Calculated properties

r2SCAN run on cubic Laves phase NbCr2 finished: plasma energy = 4.0 eV, root mean square Fermi speed = 0.28 ×10⁶ m/s, states of both spins at Fermi level = 1.13 per eV per atom, electron phonon coupling lambda = 0.95, transport electron phonon coupling = 0.94, phonon energy below which half of the transport coupling lies = 21 meV
r2SCAN run on cesium hydroselenate (CsHSeO4) in No. 14 finished: electron Frohlich coupling = 4.45, electron polaron binding = 139 meV, electron polaron mass = 1.8 m_e, hole Frohlich coupling = 23.4, mean longitudinal polar phonon = 29 meV